Calculated properties

Formula	Space group	Method	Remark	Electron band mass [m₀]
RbLi2F3	I4/mmm	DFT-LDA	-	0.56
HgGaF4	P-1	rVV10	doubtful	1.11